Formula & Symmetry & Functional & ΔE$_f$ [eV atom⁻¹] \\
\hline
CaIr$_3$B$_2$ & #191 & DFT-r2SCAN & -0.7 \\